## clean h-La$_{2}$O$_{3}$(0001) surface, Cl atom (bonded to 2 La of the surface; accepting an H bond from O) of reacted HCl (split into Cl (on La) and H (on O)), coverage 0.83 per nm²
r2SCAN+rVV10 results
remark: other products may be lower
shortest bond length Cl-La (to the surface): 2.99 Å
longest bond length Cl-La (to the surface): 3.03 Å
hydrogen-bond length from H to its acceptor (accepted from O): 2.43 Å
height above the adsorbate-free surface's top heavy atom: 1.7 Å